First-principles data

| Formula | Space group | Functional | Remark | Result |
|---|---|---|---|---|
| tetragonal CaLaZn | #107 | GGA-PBEsol | - | lowest optical phonon at the zone centre (negative if imaginary) 102.3 cm⁻¹; resistivity from phonons at 300 K (in the basal plane) 45.35 μΩ cm; resistivity from phonons at 300 K (along c) 430.0 μΩ cm; electron-phonon coupling constant λ 0.439; electrons' mean free path at 300 K 3.561 nm |
| orthorhombic YAgTe2 | #25 | SevenNet-l3i5 (machine-learned potential) | - | lowest optical phonon at the zone centre (negative if imaginary) -28.30 cm⁻¹ |
| tetragonal Au4SnSb | #99 | r²SCAN | doubtful: it relaxed to a cell whose proportions differ from the given one's by over 8% | lowest optical phonon at the zone centre (negative if imaginary) 26.74 cm⁻¹ |
| rhombohedral RbAuF6 | #166 | PET-MAD-S 1.6 (machine-learned potential) | - | lowest optical phonon at the zone centre (negative if imaginary) -74.35 cm⁻¹ |